r²SCAN run on LaAg2GaS4 (lanthanum silver gallium sulfide) (I-4, no. 82) finished: electron band mass = 0.35 m_e
LDA run on MgGeAs2 (I-42d, no. 122) finished: mean atomic volume = 24.1 Å3/atom
GGA-PBEsol run on Ba6Bi3IBr2 (C2/m) finished: calculated band gap Eg = 0.70 eV
LDA run on NaAlS2 (sodium aluminum sulfide) (I-42d, no. 122) finished: formation enthalpy = -1.37 eV per atom